Computed values

| Formula | Space group | Case | Method | Remark | Substitutional energy [eV] |
|---|---|---|---|---|---|
| wurtzite CdTe | - | Mn_Cd center, 1 in 18 | SevenNet-0 (machine-learned potential) | - | 0.71 |
| Rb2Sb2Al2O7 | P-3m1 | F substituting for O (5-fold site), 1 in 14 | WC | doubtful: it includes the strain energy of another functional's geometry | -0.21 |
| GaAl4P2As3 | Cm | In substituting for Al (site 3 of 4), 1 in 12 | DFT (PBEsol) | - | 0.64 |
| Ag2ZnAlTe4 | I-4 | Ge substituting for Al, 1 in 4 | WC | doubtful: it includes the strain energy of another functional's geometry | 0.69 |
| orthorhombic GeHfO8Ti2 | #25 | F_O center (site 6 of 8), 1 in 32 | MS-B86bl | doubtful: it includes the strain energy of another functional's geometry | -0.13 |
| tetragonal AuInSn | #131 | Al_Sn center, 1 in 8 | hybrid DFT (HSE06) | doubtful | -0.20 |
| rock-salt SSc | #225 | Sn_Sc center, 1 in 16 | DFT (LDA) | doubtful: it includes the strain energy of another functional's geometry | 4.92 |
| chalcopyrite-type CuN2P | - | Fe_P center, 1 in 8 | PET-OMat-S (machine-learned potential) | - | 1.66 |
| tetragonal CuGe4Ni3Y2 | #115 | Pb_Ge center (site 2 of 3), 1 in 12 | DFT (PBEsol) | - | 1.87 |
| Mg4CuGa | I422 | Cd substituting for Mg, 1 in 16 | hybrid DFT (HSE06) | doubtful: it includes the strain energy of another functional's geometry | 0.04 |
| rhombohedral C5Ti2WZr2 | #160 | B_C center (next to 3 Ti and 3 W), 1 in 20 | MACE-MPA-0 (machine-learned potential) | - | -0.30 |
| Hf2ZrNbS8 | P-3m1 | Sb substituting for S (site 1 of 4), 1 in 24 | HSE06+D3(BJ) | - | 3.52 |
| orthorhombic AuBa2Sn3 | #69 | Pd_Au center, 1 in 4 | PET-OMAD-S (machine-learned potential) | - | -0.14 |
| triclinic Ag2Au10La | #2 | Cd_Au center (site 5 of 6), 1 in 20 | MACE-MPA-0 (machine-learned potential) | - | -0.30 |
| Ga2Se2Te | I41md | Sb substituting for Te, 1 in 6 | DFT (LDA) | doubtful: it includes the strain energy of another functional's geometry | 1.28 |
| orthorhombic CFLaN2 | #63 | Ti_La center, 1 in 6 | DFT (PBEsol) | - | 4.27 |